Simulation summary

compound; symmetry; case; theory; remark; result
HfVAu4; P4/mmm; (110) surface, 4.9 Å film; PET-OMat-S (machine-learned potential); -; surface formation energy 1.1 J m-2
In4AlAs4Sb; No. 119; cadmium-on-aluminum substitution, 1/5 substitution; PBEsol; -; ΔE_sub 0.9 eV
Sc2Ag2HfZrS8; No. 12; -; HSE06; -; E_mix (ref. ScAgZrS4 and ScAgHfS4, both Imma) 0.043 meV/atom
Cs2PdTeO6; No. 164; neutral krypton interstitial, 30-site supercell, all Δμ = 0 relative to the elemental phases; r2SCAN+rVV10; doubtful: it includes the strain energy of another functional's geometry; E_f 2.0 eV